ferroelectric orthorhombic (Pca2_1) Hf₀.₅Zr₀.₅O₂(111) sandwiched between short-circuited Ir(111) electrodes, 6-cation-layer film, cation-ordered, fcc Ir electrodes strained to the film's lattice, monodomain, sharp interfaces, polarization referenced to the cubic fluorite phase by r2SCAN+rVV10 (remark: the same calculation in HSE06 missed its lab check) => electron barrier (interface that the polarization points away from) 2.14 eV, electron barrier (interface that the polarization points toward) 2.28 eV, hole barrier (interface that the polarization points away from) 2.43 eV, hole barrier (interface that the polarization points toward) 2.29 eV
Si(100)-(2×1), with one H on each dimer atom, reaction Mo(C6H6)2 → Mo(C6H6)* + C6H6, 1.18 nm² cell, gas at 10 Pa by transition-state theory on optB88-vdW//r2SCAN+rVV10 (remark: not checked against measurements; other bonds change too) => Arrhenius activation energy of desorption of the gaseous product (250 °C) 0.39 eV, log10 of the rate constant of desorption of the gaseous product in s⁻¹ (250 °C) 11.3
polar orthorhombic (Pca21) HfO₂ with Cd on 3.12% of the cation sites and compensating vacancies on 1.56% of the O sites, fully relaxed Hf₃₁CdO₆₃ supercell, one special quasi-random structure by LDA (remark: not checked against measurements) => lattice constant a 5.183 Å, lattice constant b 4.977 Å, lattice constant c 5.016 Å
BH₃ adsorbed on the α-quartz SiO₂ (0001) surface (9.7 geminal silanols nm⁻²), molecular adsorption, coverage 0.70 nm⁻² by r2SCAN+rVV10 (remark: this method missed its lab check) => adsorption energy (against half a free B2H6 molecule) 0.13 eV
monoclinic HfO₂ [P2₁/c], Mo_Hf center, charge +1, spin 1/2, about C1 symmetry, nucleus: Hf with 7 O at 2.04 to 2.28 Å, 3.4 Å from the atom with the most spin by HSE06 (remark: hardly checked against measurements for such a metal; the isotropic part lacks core polarization) => isotropic ¹⁷⁷Hf hyperfine coupling a 6.39 MHz, axial ¹⁷⁷Hf hyperfine coupling b (A∥ = a + 2b) 0.62 MHz
amorphous Ga-Zn oxide (Ga:Zn = 1:2), O vacancy (charge +1; the missing O was bonded to 4 Zn; nearest metals Zn at 1.7 Å, Zn at 2.1 Å, Zn at 2.1 Å, Zn at 2.6 Å and Zn at 3.2 Å) by r2SCAN (remark: not checked against measurements; a learned potential made the glass; this form is never the stable one in HSE06) => standard deviation of the whole ESR pattern from In, Ga and H hyperfine splittings 5.1 mT, standard deviation of the whole ESR pattern from In, Ga and H hyperfine splittings (without the nucleus that adds most) 2.0 mT, participation ratio of the spin (as a share of a cell of about 160 atoms) 0.071
adsorbate-free Cu(111), N atom (in C6H18N3Ti; bonded to 2 C and Ti; one of 3 alike) of the adsorbed product of the step Ti(NMe2)4 → Ti(NMe2)3* + NMe2*, adsorbate coverage of 1.14 per nm² by PBEsol ΔSCF on r2SCAN+rVV10 geometries (remark: not checked against measurements; the product may have lower forms) => core-level N 1s binding-energy shift (relative to N bonded to 2 C and Ti in gaseous Ti(NMe2)4, after adding the adsorbate-free surface's work function) 0.12 eV
the gas-phase dissociation ClF2 → ClF + F by B2GP-PLYP-D3(BJ)//ωB97X-D3(BJ) (remark: not checked against measurements) => bond dissociation energy at 0 K 0.69 eV